Simulation summary

crystal & space group & method & remark & ΔH$_{f}$ [eV/atom] & lab value \\
\hline
hexagonal W$_{3}$MoS$_{8}$ & P$\bar{6}$m2, no. 187 & PBE+D3(BJ) & - & -0.97 & - \\
tetragonal RbLaSn$_{2}$O$_{6}$ & P4/mmm, no. 123 & PBE & - & -2.09 & - \\
tetragonal WMo & I4$_{1}$/amd, no. 141 & PET-OMat-S (machine-learned potential) & - & -0.01 & - \\
B6N5P & R32 & PET-OMat-S (machine-learned potential) & doubtful: it includes the strain energy of another functional's geometry & -0.84 & - \\
α-zirconium monosilicide & - & LDA & - & -1.03 & formation enthalpy -35 kcal/mol (B27 orthorhombic) \\
monoclinic Ta$_{3}$NbC$_{4}$ & C2/m, no. 12 & PET-OMat-S (machine-learned potential) & - & -0.61 & - \\
trigonal Ge$_{3}$Sn & P$\bar{3}$m1, no. 164 & PW91 & doubtful: it includes the strain energy of another functional's geometry & 0.05 & - \\
trigonal In$_{2}$Ga$_{3}$AlAs$_{6}$ & P3m1, no. 156 & SevenNet-0 (machine-learned potential) & - & -0.31 & - \\